Relaxed structures from a DFT study of these cases:
- the reaction Y(dmae)* + Hdmae(g) → Y(dmae)2* + H* (on O) (dmae = 2-dimethylaminoethoxide) at a top Y atom (originally bonded to 5 O) on bare bixbyite Y2O3(111)
- a top Y atom (originally bonded to 5 O) carrying 1 dmae (the surface has 1 H on its O atoms; dmae = 2-dimethylaminoethoxide) on bare bixbyite Y2O3(111)
- a top Y atom (originally bonded to 5 O) carrying 2 dmae (the surface has 2 H on its O atoms; dmae = 2-dimethylaminoethoxide) on bare bixbyite Y2O3(111)

They can include metastable forms and reference structures, such as a clean host or a free molecule. Learned potentials proposed many of the starting structures, and made any amorphous part.

A slab (C8H22N2O74Y48), relaxed in r2SCAN+rVV10 with the first 40 atoms held:
154
Lattice="14.9658 0 0 -7.4829 12.9608 0 0 0 27.5" pbc="T T F"
O -0.028 6.558 6
O -1.793 9.699 6
O 1.81 9.658 6
O 3.585 6.307 6.317
O -3.818 6.697 6.316
O 0.222 12.912 6.317
O 9.199 3.11 6.449
O 7.665 6.412 6.45
O 10.955 0.029 6.457
O 5.573 3.434 6.451
O 2.027 3.454 6.459
O 9.457 9.473 6.458
Y -0.003 8.639 6.75
Y 7.278 2.026 6.811
Y 9.565 5.29 6.811
Y 5.596 5.64 6.811
Y -1.866 5.791 6.893
Y 3.394 8.45 6.894
Y -1.538 11.675 6.894
Y 11.103 2.109 7.04
Y 3.754 2.286 7.041
Y 1.62 5.534 7.039
Y 7.582 8.562 7.041
Y -3.504 8.785 7.039
Y 1.873 11.597 7.039
Y 0.318 2.337 7.259
Y -5.621 11.512 7.259
Y 5.294 12.068 7.259
O 1.976 0.774 7.368
O 13.301 1.325 7.368
O 7.161 10.857 7.368
O 5.379 0.816 7.641
O 11.563 4.25 7.64
O 5.496 7.889 7.642
O -0.355 4.382 7.806
O 3.86 10.463 7.805
O -3.515 11.071 7.805
O -1.696 7.598 8.076
O 1.743 7.694 8.076
O -0.058 10.624 8.076
O 7.522 2.317 8.971
O 5.679 5.282 8.982
O 9.213 5.372 8.983
O 10.986 1.896 9.211
O 3.616 2.491 9.219
O 7.826 8.581 9.201
O -4.048 8.659 9.337
O 1.983 5.136 9.377
O -5.805 11.656 9.44
O 2.051 12.139 9.353
O 5.526 12.146 9.436
O 0.26 2.086 9.459
Y 2.146 0.89 9.816
Y 10.99 4.142 9.835
Y 5.857 7.429 9.8
Y 7.185 10.667 9.805
Y 5.589 1.353 9.87
Y 13.102 1.374 9.903
Y -0.006 4.315 10.025
Y -3.738 10.802 10.002
Y 3.746 10.782 9.992
Y 9.047 1.218 10.136
Y 7.461 4.324 10.067
Y 1.813 7.274 10.212
Y 9.396 7.295 10.196
Y -2.138 7.755 10.179
Y 0.295 10.911 10.192
Y 3.945 4.486 10.256
O -0.297 6.522 10.609
O 2.032 9.482 10.645
O -1.721 9.928 10.551
O 12.937 3.464 10.729
O 5.477 9.443 10.678
O -3.448 12.952 10.691
O 7.164 0.016 10.807
O 11.348 6.149 10.801
O 3.93 6.774 10.78
O 7.46 6.384 11.021
O 5.721 3.285 11.058
O 9.269 3.332 11.128
H 2.442 12.425 11.878
O 1.7 1.071 11.959
O 7.509 11.02 11.963
O 9.645 0.376 12.128
O 13.155 0.858 12.095
O 0.322 4.242 12.248
O -3.973 10.562 12.221
O 3.768 11.212 12.191
O 3.347 4.426 12.422
O 9.599 7.881 12.353
O 0.232 10.633 12.497
O 1.618 7.409 12.719
O -1.969 7.856 12.663
Y -1.88 10.054 12.738
Y -0.306 6.308 12.785
Y 2.2 9.681 12.892
Y 5.627 9.922 12.883
Y -1.671 3.105 13.009
Y 11.242 6.398 12.966
Y 3.801 6.571 12.954
Y -3.903 12.84 12.994
O 7.328 2.009 13.108
Y 9.037 9.96 13.112
Y 0.014 12.851 13.097
Y 0.095 0.078 13.172
Y 1.902 2.887 13.15
Y 7.702 6.643 13.195
Y 5.509 3.403 13.335
O 5.739 5.696 13.282
Y 11.477 0.176 13.412
Y 9.182 3.169 13.409
O -2.037 5.179 13.602
O 9.459 5.316 13.568
O 4.031 8.662 13.59
O -1.931 12.071 13.643
O 3.856 1.949 13.695
O 11.229 2.308 13.717
O 7.276 8.734 13.729
O 0.019 2.083 14.044
O -5.681 11.944 14.02
O 5.751 11.879 14.318
O 2.117 11.705 14.355
O 7.315 3.919 14.813
H 5.946 11.655 15.232
H 3.092 5.409 15.328
H 6.837 5.832 15.503
H 4.667 6.255 15.527
C 2.038 11.567 15.743
H 7.062 1.697 15.842
C 7.097 4.806 15.848
C 4.004 5.49 15.938
H -0.257 12.893 15.858
N 9.031 1.042 15.967
N 4.684 4.201 15.963
H 2.85 3.172 16.085
H 2.758 10.821 16.125
H 1.042 11.211 16.062
H 10.89 0.18 16.273
C 7.617 0.864 16.277
H 10.553 2.449 16.275
H 8.899 3.107 16.255
C 2.351 12.881 16.446
H 4.261 2.218 16.506
H 7.981 4.933 16.5
C 9.521 2.273 16.583
C 3.816 3.208 16.595
C 5.945 4.321 16.722
H 3.684 5.81 16.942
H 6.205 3.324 17.084
H 7.435 0.824 17.366
H 2.244 12.755 17.541
H 5.804 4.97 17.603
H 9.473 2.226 17.684
H 3.633 3.443 17.656

A slab (C8H22N2O74Y48), relaxed in r2SCAN+rVV10 with the first 40 atoms held:
154
Lattice="14.9658 0 0 -7.4829 12.9608 0 0 0 27.5" pbc="T T F"
O -0.028 6.558 6
O -1.793 9.699 6
O 1.81 9.658 6
O 3.585 6.307 6.317
O -3.818 6.697 6.316
O 0.222 12.912 6.317
O 9.199 3.11 6.449
O 7.665 6.412 6.45
O 10.955 0.029 6.457
O 5.573 3.434 6.451
O 2.027 3.454 6.459
O 9.457 9.473 6.458
Y -0.003 8.639 6.75
Y 7.278 2.026 6.811
Y 9.565 5.29 6.811
Y 5.596 5.64 6.811
Y -1.866 5.791 6.893
Y 3.394 8.45 6.894
Y -1.538 11.675 6.894
Y 11.103 2.109 7.04
Y 3.754 2.286 7.041
Y 1.62 5.534 7.039
Y 7.582 8.562 7.041
Y -3.504 8.785 7.039
Y 1.873 11.597 7.039
Y 0.318 2.337 7.259
Y -5.621 11.512 7.259
Y 5.294 12.068 7.259
O 1.976 0.774 7.368
O 13.301 1.325 7.368
O 7.161 10.857 7.368
O 5.379 0.816 7.641
O 11.563 4.25 7.64
O 5.496 7.889 7.642
O -0.355 4.382 7.806
O 3.86 10.463 7.805
O -3.515 11.071 7.805
O -1.696 7.598 8.076
O 1.743 7.694 8.076
O -0.058 10.624 8.076
O 7.522 2.316 8.971
O 5.678 5.282 8.982
O 9.213 5.371 8.983
O 10.986 1.896 9.211
O 3.616 2.491 9.219
O 7.825 8.58 9.201
O -4.049 8.659 9.337
O 1.983 5.135 9.378
O -5.806 11.656 9.44
O 2.051 12.139 9.353
O 5.525 12.146 9.435
O 0.26 2.086 9.459
Y 2.146 0.89 9.816
Y 10.99 4.142 9.835
Y 5.857 7.428 9.8
Y 7.185 10.667 9.804
Y 5.59 1.352 9.871
Y 13.102 1.374 9.902
Y -0.006 4.315 10.026
Y -3.738 10.802 10.002
Y 3.746 10.782 9.991
Y 9.047 1.217 10.136
Y 7.461 4.323 10.066
Y 1.813 7.274 10.212
Y 9.396 7.294 10.196
Y -2.138 7.755 10.179
Y 0.295 10.91 10.192
Y 3.945 4.485 10.256
O -0.297 6.521 10.609
O 2.032 9.482 10.645
O -1.722 9.927 10.55
O 12.937 3.463 10.729
O 5.476 9.442 10.677
O -3.448 12.952 10.691
O 7.164 0.016 10.807
O 11.348 6.148 10.801
O 3.931 6.773 10.781
O 7.46 6.384 11.021
O 5.721 3.284 11.059
O 9.268 3.332 11.128
H 2.444 12.425 11.88
O 1.701 1.073 11.96
O 7.507 11.02 11.961
O 9.646 0.376 12.129
O 13.154 0.858 12.095
O 0.321 4.242 12.249
O -3.973 10.561 12.221
O 3.767 11.212 12.191
O 3.347 4.426 12.422
O 9.599 7.881 12.353
O 0.231 10.632 12.496
O 1.618 7.408 12.719
O -1.968 7.855 12.663
Y -1.88 10.054 12.738
Y -0.306 6.308 12.785
Y 2.2 9.68 12.891
Y 5.627 9.922 12.882
Y -1.671 3.105 13.009
Y 11.242 6.398 12.965
Y 3.803 6.57 12.955
Y -3.903 12.84 12.995
O 7.328 2.007 13.107
Y 9.036 9.96 13.11
Y 0.016 12.849 13.099
Y 0.095 0.078 13.171
Y 1.902 2.887 13.152
Y 7.703 6.642 13.194
Y 5.512 3.402 13.337
O 5.74 5.694 13.283
Y 11.478 0.176 13.412
Y 9.182 3.169 13.407
O -2.037 5.179 13.602
O 9.459 5.316 13.567
O 4.031 8.661 13.589
O -1.931 12.071 13.643
O 3.856 1.95 13.698
O 11.228 2.307 13.718
O 7.276 8.734 13.727
O 0.018 2.082 14.045
O -5.683 11.942 14.017
O 5.751 11.878 14.318
O 2.113 11.706 14.353
O 7.321 3.916 14.811
H 5.95 11.656 15.231
H 3.106 5.406 15.329
H 6.852 5.833 15.497
H 4.677 6.256 15.533
C 2.027 11.559 15.741
C 7.112 4.808 15.844
H 7.062 1.697 15.857
C 4.015 5.49 15.942
H -0.266 12.893 15.869
N 9.028 1.033 15.977
N 4.699 4.203 15.97
H 2.875 3.158 16.088
H 2.742 10.807 16.121
H 1.027 11.204 16.051
H 10.882 0.163 16.287
C 7.613 0.861 16.289
H 10.558 2.43 16.289
H 8.909 3.099 16.253
H 4.292 2.223 16.53
H 7.999 4.934 16.491
C 2.342 12.867 16.454
C 9.523 2.263 16.59
C 3.836 3.209 16.606
C 5.962 4.329 16.725
H 3.691 5.809 16.946
H 6.223 3.336 17.096
H 7.433 0.821 17.378
H 2.229 12.735 17.547
H 5.824 4.986 17.601
H 9.465 2.221 17.691
H 3.644 3.453 17.663

A slab (C8H22N2O74Y48), relaxed in r2SCAN+rVV10 with the first 40 atoms held:
154
Lattice="14.9658 0 0 -7.4829 12.9608 0 0 0 27.5" pbc="T T F"
O -0.028 6.558 6
O -1.793 9.699 6
O 1.81 9.658 6
O 3.585 6.307 6.317
O -3.818 6.697 6.316
O 0.222 12.912 6.317
O 9.199 3.11 6.449
O 7.665 6.412 6.45
O 10.955 0.029 6.457
O 5.573 3.434 6.451
O 2.027 3.454 6.459
O 9.457 9.473 6.458
Y -0.003 8.639 6.75
Y 7.278 2.026 6.811
Y 9.565 5.29 6.811
Y 5.596 5.64 6.811
Y -1.866 5.791 6.893
Y 3.394 8.45 6.894
Y -1.538 11.675 6.894
Y 11.103 2.109 7.04
Y 3.754 2.286 7.041
Y 1.62 5.534 7.039
Y 7.582 8.562 7.041
Y -3.504 8.785 7.039
Y 1.873 11.597 7.039
Y 0.318 2.337 7.259
Y -5.621 11.512 7.259
Y 5.294 12.068 7.259
O 1.976 0.774 7.368
O 13.301 1.325 7.368
O 7.161 10.857 7.368
O 5.379 0.816 7.641
O 11.563 4.25 7.64
O 5.496 7.889 7.642
O -0.355 4.382 7.806
O 3.86 10.463 7.805
O -3.515 11.071 7.805
O -1.696 7.598 8.076
O 1.743 7.694 8.076
O -0.058 10.624 8.076
O 7.574 2.275 8.983
O 5.702 5.267 8.976
O 9.218 5.403 8.993
O 10.973 1.919 9.225
O 3.652 2.476 9.214
O 7.805 8.564 9.233
O 2.022 5.115 9.33
O 0.276 2.093 9.432
O -4.043 8.643 9.374
O -5.807 11.674 9.442
O 2.019 12.144 9.362
O 5.507 12.157 9.445
Y 5.581 1.317 9.81
Y 13.125 1.413 9.825
Y 11.033 4.205 9.826
Y 5.827 7.45 9.846
Y 2.127 0.898 9.88
Y 7.191 10.667 9.876
Y 0.006 4.312 10.002
Y 7.482 4.339 10.008
Y -3.743 10.797 10.005
Y 3.733 10.806 10.003
Y 9.091 1.165 10.206
Y 3.947 4.486 10.177
Y 1.835 7.228 10.196
Y -2.081 7.736 10.214
Y 0.26 10.89 10.196
Y 9.382 7.297 10.259
O -0.252 6.462 10.595
O 1.966 9.476 10.56
O -1.723 9.943 10.645
O 4.042 0.007 10.693
O 12.94 3.503 10.67
O 5.43 9.472 10.694
O 7.149 0.029 10.832
O 11.341 6.199 10.9
O 3.947 6.703 10.861
O 5.849 3.182 11.107
O 9.291 3.407 11.121
O 7.371 6.317 11.104
O 13.187 0.95 11.966
O 1.695 1.094 12.02
O 7.556 10.951 12.007
O 0.3 4.162 12.182
O -4.056 10.579 12.165
O 3.594 11.168 12.227
O 3.436 4.285 12.279
O 9.396 0.81 12.441
O 9.471 7.725 12.421
O 1.642 7.41 12.502
O -1.783 7.812 12.552
Y 2.173 9.523 12.743
O 0.261 10.684 12.72
Y -0.172 6.195 12.853
Y -2.057 10.002 12.878
Y -1.631 3.123 12.976
Y 5.594 9.994 12.984
Y -0.096 12.809 13.018
Y -4.033 12.864 12.989
Y 11.583 0.16 13.147
Y 3.63 6.443 13.117
Y -3.585 6.687 13.097
Y 9.439 2.898 13.184
Y 5.254 3.41 13.176
Y 0.016 0.002 13.276
Y 1.817 2.989 13.317
Y 7.581 6.697 13.309
Y 9.121 9.881 13.265
O -2.057 5.215 13.617
O 3.972 8.573 13.583
O -2.035 12.108 13.602
O 5.672 5.516 13.673
O 3.803 1.971 13.837
O 11.355 2.33 13.775
O 7.212 8.719 13.75
O 9.468 5.173 13.926
O 7.293 2.2 13.996
O -0.043 2.082 14.066
O -5.691 11.918 14.079
O 5.648 11.941 14.053
O 1.83 5.269 14.359
O -3.726 8.82 14.37
C 9.827 4.996 15.291
H 1.716 5.337 15.311
H -3.57 8.957 15.308
C 7.097 2.183 15.401
H 10.902 4.772 15.38
H 5.914 0.409 15.595
H 9.587 1.119 15.568
N 0.421 12.781 15.569
H 6.212 2.777 15.695
H 9.303 4.127 15.732
H 10.163 7.051 15.788
H 0.78 10.721 15.782
H -0.933 11.206 15.756
H 2.464 12.362 15.785
H 7.948 2.656 15.916
N 8.133 6.693 15.947
C 9.238 0.196 16.037
C 6.867 0.793 15.969
H 7.237 4.794 16.056
C 9.513 6.231 16.116
C 0.061 11.47 16.118
H 8.709 8.702 16.174
H 6.172 6.139 16.412
H 6.986 8.401 16.355
C 7.183 5.759 16.552
C 7.974 8.006 16.579
H 9.269 0.333 17.128
H 6.813 0.869 17.068
H 9.745 6.034 17.178
H 0.056 11.483 17.217
H 7.383 5.625 17.628
H 8.118 7.938 17.669

A slab (C8H22N2O74Y48), relaxed in r2SCAN+rVV10 with the first 40 atoms held:
154
Lattice="14.9658 0 0 -7.4829 12.9608 0 0 0 27.5" pbc="T T F"
O -0.028 6.558 6
O -1.793 9.699 6
O 1.81 9.658 6
O 3.585 6.307 6.317
O -3.818 6.697 6.316
O 0.222 12.912 6.317
O 9.199 3.11 6.449
O 7.665 6.412 6.45
O 10.955 0.029 6.457
O 5.573 3.434 6.451
O 2.027 3.454 6.459
O 9.457 9.473 6.458
Y -0.003 8.639 6.75
Y 7.278 2.026 6.811
Y 9.565 5.29 6.811
Y 5.596 5.64 6.811
Y -1.866 5.791 6.893
Y 3.394 8.45 6.894
Y -1.538 11.675 6.894
Y 11.103 2.109 7.04
Y 3.754 2.286 7.041
Y 1.62 5.534 7.039
Y 7.582 8.562 7.041
Y -3.504 8.785 7.039
Y 1.873 11.597 7.039
Y 0.318 2.337 7.259
Y -5.621 11.512 7.259
Y 5.294 12.068 7.259
O 1.976 0.774 7.368
O 13.301 1.325 7.368
O 7.161 10.857 7.368
O 5.379 0.816 7.641
O 11.563 4.25 7.64
O 5.496 7.889 7.642
O -0.355 4.382 7.806
O 3.86 10.463 7.805
O -3.515 11.071 7.805
O -1.696 7.598 8.076
O 1.743 7.694 8.076
O -0.058 10.624 8.076
O 7.574 2.275 8.983
O 5.702 5.267 8.976
O 9.218 5.403 8.993
O 10.973 1.919 9.225
O 3.652 2.476 9.214
O 7.805 8.564 9.233
O 2.022 5.115 9.33
O 0.276 2.093 9.432
O -4.043 8.644 9.374
O -5.807 11.674 9.442
O 2.019 12.144 9.362
O 5.507 12.157 9.445
Y 5.581 1.317 9.81
Y 13.125 1.413 9.825
Y 11.033 4.205 9.826
Y 5.827 7.45 9.846
Y 2.127 0.898 9.88
Y 7.191 10.667 9.876
Y 0.006 4.313 10.002
Y 7.482 4.339 10.008
Y -3.743 10.797 10.005
Y 3.733 10.806 10.003
Y 9.091 1.165 10.205
Y 3.947 4.486 10.177
Y 1.835 7.228 10.196
Y -2.081 7.736 10.214
Y 0.26 10.89 10.196
Y 9.382 7.297 10.259
O -0.252 6.462 10.595
O 1.966 9.476 10.56
O -1.723 9.943 10.645
O 4.042 0.007 10.693
O 12.94 3.503 10.67
O 5.43 9.471 10.694
O 7.149 0.03 10.832
O 11.341 6.199 10.9
O 3.947 6.703 10.861
O 5.849 3.182 11.107
O 9.291 3.407 11.121
O 7.371 6.317 11.104
O 13.187 0.95 11.966
O 1.696 1.094 12.02
O 7.556 10.951 12.007
O 0.3 4.162 12.182
O -4.056 10.579 12.165
O 3.594 11.168 12.227
O 3.436 4.285 12.279
O 9.396 0.81 12.441
O 9.47 7.724 12.42
O 1.642 7.41 12.502
O -1.783 7.813 12.552
Y 2.173 9.523 12.743
O 0.261 10.684 12.72
Y -0.172 6.195 12.853
Y -2.057 10.002 12.879
Y -1.631 3.123 12.976
Y 5.594 9.994 12.984
Y -0.096 12.809 13.018
Y -4.033 12.864 12.989
Y 11.583 0.16 13.147
Y 3.63 6.443 13.117
Y -3.585 6.687 13.097
Y 9.439 2.898 13.184
Y 5.254 3.41 13.176
Y 0.016 0.002 13.276
Y 1.817 2.989 13.317
Y 7.582 6.697 13.309
Y 9.12 9.881 13.265
O -2.057 5.215 13.617
O 3.972 8.573 13.583
O -2.035 12.108 13.602
O 5.673 5.516 13.673
O 3.803 1.971 13.837
O 11.355 2.33 13.774
O 7.212 8.719 13.75
O 9.469 5.173 13.925
O 7.293 2.2 13.996
O -0.043 2.082 14.066
O -5.691 11.918 14.078
O 5.648 11.941 14.053
O 1.83 5.269 14.359
O -3.727 8.82 14.369
C 9.826 4.993 15.29
H 1.716 5.337 15.311
H -3.573 8.955 15.308
C 7.095 2.183 15.401
H 10.9 4.766 15.38
H 5.914 0.407 15.594
H 9.586 1.123 15.569
N 0.423 12.782 15.569
H 6.209 2.776 15.694
H 9.299 4.126 15.73
H 10.167 7.046 15.79
H 0.786 10.723 15.783
H -0.928 11.203 15.755
H 2.466 12.366 15.786
H 7.945 2.657 15.918
N 8.137 6.694 15.947
C 9.239 0.199 16.037
C 6.867 0.793 15.969
H 7.234 4.798 16.056
C 9.515 6.228 16.117
C 0.065 11.471 16.118
H 8.72 8.701 16.173
H 6.174 6.146 16.412
H 6.995 8.406 16.353
C 7.184 5.764 16.552
C 7.982 8.008 16.578
H 9.269 0.336 17.128
H 6.813 0.869 17.068
H 9.746 6.029 17.179
H 0.059 11.484 17.217
H 7.383 5.629 17.628
H 8.125 7.94 17.668

A slab (C8H22N2O74Y48), relaxed in r2SCAN+rVV10 with the first 40 atoms held:
154
Lattice="14.9658 0 0 -7.4829 12.9608 0 0 0 27.5" pbc="T T F"
O -0.028 6.558 6
O -1.793 9.699 6
O 1.81 9.658 6
O 3.585 6.307 6.317
O -3.818 6.697 6.316
O 0.222 12.912 6.317
O 9.199 3.11 6.449
O 7.665 6.412 6.45
O 10.955 0.029 6.457
O 5.573 3.434 6.451
O 2.027 3.454 6.459
O 9.457 9.473 6.458
Y -0.003 8.639 6.75
Y 7.278 2.026 6.811
Y 9.565 5.29 6.811
Y 5.596 5.64 6.811
Y -1.866 5.791 6.893
Y 3.394 8.45 6.894
Y -1.538 11.675 6.894
Y 11.103 2.109 7.04
Y 3.754 2.286 7.041
Y 1.62 5.534 7.039
Y 7.582 8.562 7.041
Y -3.504 8.785 7.039
Y 1.873 11.597 7.039
Y 0.318 2.337 7.259
Y -5.621 11.512 7.259
Y 5.294 12.068 7.259
O 1.976 0.774 7.368
O 13.301 1.325 7.368
O 7.161 10.857 7.368
O 5.379 0.816 7.641
O 11.563 4.25 7.64
O 5.496 7.889 7.642
O -0.355 4.382 7.806
O 3.86 10.463 7.805
O -3.515 11.071 7.805
O -1.696 7.598 8.076
O 1.743 7.694 8.076
O -0.058 10.624 8.076
O 7.572 2.277 8.993
O 5.673 5.263 8.975
O 9.207 5.382 8.986
O 10.984 1.936 9.232
O 3.636 2.481 9.215
O 7.815 8.563 9.211
O -4.065 8.641 9.348
O 2.012 5.127 9.357
O -5.811 11.667 9.426
O 2.028 12.136 9.373
O 5.512 12.154 9.45
O 0.268 2.097 9.45
Y 2.137 0.877 9.827
Y 5.602 1.311 9.835
Y 11.013 4.203 9.838
Y 5.851 7.448 9.803
Y 13.098 1.393 9.88
Y 7.191 10.663 9.857
Y 0.012 4.315 9.994
Y 7.467 4.324 10.022
Y -3.752 10.795 9.996
Y 3.725 10.769 9.994
Y 9.112 1.171 10.228
Y 3.943 4.471 10.219
Y 1.833 7.262 10.209
Y 9.372 7.285 10.228
Y -2.131 7.76 10.183
Y 0.256 10.897 10.234
O -0.257 6.5 10.572
O 1.975 9.457 10.643
O -1.757 9.941 10.587
O 4.042 -0.001 10.675
O -2.012 3.518 10.695
O 5.461 9.448 10.665
O 3.957 6.736 10.822
O 7.196 0.055 10.901
O 11.325 6.195 10.884
O 5.752 3.223 11.062
O 7.37 6.33 11.067
O 9.268 3.455 11.175
O 1.673 1.041 11.962
O 7.57 10.963 11.987
O 13.049 0.992 12.055
O 0.31 4.216 12.241
O -4.041 10.595 12.164
O 3.689 11.121 12.161
O 9.551 0.891 12.389
O 3.371 4.369 12.39
O 9.469 7.748 12.375
O -1.857 7.823 12.507
O 0.173 10.615 12.551
Y -0.294 6.292 12.748
O 1.653 7.33 12.719
Y -2.013 10.031 12.842
Y -1.585 3.13 12.943
Y 2.173 9.653 12.883
Y 5.637 9.988 12.946
Y 3.812 6.544 12.983
Y -3.973 12.819 12.985
Y -3.648 6.686 13.093
Y 0.033 12.824 13.117
Y 1.854 2.828 13.152
Y 5.375 3.321 13.208
Y 9.265 2.878 13.269
Y 7.599 6.703 13.265
Y 9.146 9.884 13.266
Y 3.963 12.93 13.272
Y 7.47 12.922 13.264
O 7.294 2.178 13.632
O -2.098 5.197 13.594
O 5.727 5.5 13.6
O 4.021 8.615 13.574
O -1.961 12.117 13.596
O 7.241 8.726 13.739
O 3.792 1.943 13.752
O 9.427 5.23 13.936
O -0.016 2.075 14.039
O -5.69 11.93 14.06
O 5.682 11.893 14.075
O 11.37 2.286 14.173
O 2.02 11.757 14.343
O -3.754 8.784 14.355
C 9.735 5.251 15.323
H -3.575 8.923 15.289
H 2.009 11.541 15.279
H 12.828 1.734 15.548
C 11.827 2.19 15.521
H 10.217 4.316 15.629
H 10.47 6.047 15.557
H 8.463 0.381 15.867
H 10.708 0.39 15.853
N 7.791 6.686 15.86
H 9.492 7.938 15.88
H 11.934 3.192 15.961
H 7.815 4.611 15.989
H 5.895 5.824 16.068
H 5.927 7.59 16.118
H 7.942 8.747 16.129
C 8.497 5.448 16.182
C 10.888 1.342 16.363
C 6.446 6.686 16.441
C 8.518 7.853 16.364
N 9.59 1.991 16.584
C 8.513 1.021 16.746
H 7.56 1.542 16.842
H 8.773 5.422 17.248
H 11.373 1.087 17.32
H 6.488 6.663 17.541
H 8.667 7.784 17.453
H 8.658 0.382 17.634
H 10.446 3.564 17.695
C 9.661 2.812 17.786
H 8.709 3.316 17.948
H 9.881 2.197 18.675
